Simulation summary

gaseous CH3CH2CHSH by ωB97M-V//ωB97X-D3(BJ) (remark: not checked against measurements) -> adiabatic ionization energy 6.69 eV
gaseous (CF3)2COH by ωB97M-V//ωB97X-D3(BJ) (remark: not checked against measurements) -> adiabatic ionization energy 8.68 eV
gaseous C5Me5, name: pentamethylcyclopentadienyl radical by CCSD(T)//ωB97X-D3(BJ) -> adiabatic ionization energy 6.98 eV, EA_ad 1.32 eV
gaseous TiCl3Br, name: bromotrichlorotitanium by B2GP-PLYP-D3(BJ)//ωB97X-D3(BJ) (remark: not checked against measurements) -> adiabatic ionization energy 10.78 eV, EA_vert 2.10 eV, EA_ad 2.64 eV, anion vertical detachment energy 2.99 eV
gaseous RuO3, name: ruthenium trioxide by CCSD(T)//ωB97X-D3(BJ) (remark: not checked against measurements; spin-contaminated) -> adiabatic ionization energy 10.96 eV
gaseous GeH2FCl, name: chlorofluorogermane by PBE0-D3(BJ)//ωB97X-D3(BJ) (remark: not checked against measurements) -> adiabatic ionization energy 11.40 eV, EA_ad 0.68 eV, anion vertical detachment energy 2.85 eV
gaseous HfCpF, name: (cyclopentadienyl)fluorohafnium by CCSD(T)//ωB97X-D3(BJ) (remark: not checked against measurements) -> adiabatic ionization energy 6.53 eV, EA_vert 0.67 eV, EA_ad 0.71 eV, anion vertical detachment energy 0.72 eV
gaseous CCl2I, name: dichloroiodomethyl radical by ωB97M-V//ωB97X-D3(BJ) -> adiabatic ionization energy 7.78 eV
gaseous OsCp2, name: bis(cyclopentadienyl)osmium by ωB97M-V//ωB97X-D3(BJ) (remark: not checked against measurements) -> adiabatic ionization energy 6.85 eV
gaseous SbCl3(PH3), name: trichloro(phosphine)antimony by ωB97M-V//ωB97X-D3(BJ) (remark: not checked against measurements; DFT may falsely share the charge between the ion's pieces) -> AIE (cation is a loosely bound fragment complex) 9.01 eV
gaseous ReO2H, name: hydridodioxorhenium by B2GP-PLYP-D3(BJ)//ωB97X-D3(BJ) (remark: not checked against measurements; a ground state's spin is unsure) -> adiabatic ionization energy 9.10 eV, EA_vert 2.34 eV, EA_ad 2.46 eV
gaseous Hmmp, name: 1-methoxy-2-methyl-2-propanol by r2SCAN-D4//ωB97X-D3(BJ) -> adiabatic ionization energy 8.37 eV
gaseous CH3CH(CH2)OH by ωB97M-V//ωB97X-D3(BJ) (remark: not checked against measurements) -> adiabatic ionisation energy to the rearranged cation 5.65 eV
gaseous InO2, name: indium dioxide by CCSD(T)//ωB97X-D3(BJ) (remark: not checked against measurements; a ground state's spin is unsure) -> adiabatic ionization energy 9.77 eV
gaseous CH2F, name: fluoromethyl radical by PBE0-D3(BJ)//ωB97X-D3(BJ) -> adiabatic ionization energy 9.16 eV
gaseous 4-MeOC6H4NH2, name: 4-methoxyaniline by r2SCAN-D4//ωB97X-D3(BJ) -> adiabatic ionization energy 6.79 eV